Simulation summary

Au<sub>2</sub>GeK<sub>2</sub>Se<sub>4</sub> [Fddd, #70], (010)-oriented surface, 10.5 Å film by PBE => electron affinity 3.64 eV